Calculated properties

Task: estimate the r²SCAN+rVV10 result for one S atom on free-standing monolayer 1H-MoS2 with two S vacancies, one in each face and as close as they can be (remark: bonds of the sheet break open; only between two bound sites, not for getting free; assumes that the spin changes freely; leaving the opening costs more; changing places with one of the sheet's atoms may be far easier).
Answer: ZPE correction to the sheet-crossing activation energy from the adsorbed state 0.00 eV